DFT results

crystal; space group; system; theory; result
galena (lead sulphide); Fm-3m, cubic; uniaxial strain ε = -0.5% along [110]; LDA; "energy relative to the unstrained structure 0.144 meV atom⁻¹; uniaxial normal stress (compression negative) -0.246 GPa"
AuTa; P4/nmm, tetragonal; uniaxial strain ε = -1.2% along [100]; HSE06; softest optical mode frequency at q = 0 (negative if unstable) 48.51 cm⁻¹